According to r2SCAN meta-GGA, Mo2TcB2 (molybdenum technetium boride) (P4/mbm) has a density of 9.32 g/cm³, an energy above competing phases of 44 meV/atom, a cohesive energy of 6.37 eV/atom and a states at Fermi level of 0.67 per eV per atom.

According to r2SCAN+rVV10, YMnB (Cmcm) has a density of 5.05 g/cm³, a cohesive energy of 4.96 eV/atom and a states at Fermi level of 0.456 per eV per atom.

According to r2SCAN+rVV10, Zn3Bi2 intermetallic (P42/nmc) (non-spin-polarized) has a volume of 26.2 Å³ per atom.

At the r2SCAN+U level, SrMn3O4 (strontium manganese oxide) (P21) shows a volume of 13.7 Å³ per atom.

At the r2SCAN meta-GGA level, Cr6Ru intermetallic (P21/m) shows an energy of formation of 0.03 eV per atom.

At the r2SCAN meta-GGA level, SrMnTiN3 (strontium manganese titanium nitride) (C2/m) shows a net moment of 0.00 μB per atom.

According to r2SCAN+rVV10, Cs2Ni3Te4 (Ibam) has a volume of 29.6 Å³ per atom.

According to r2SCAN+U, ScTi3O6 (scandium titanium oxide) (C2/c) has a volume of 11.3 Å³ per atom.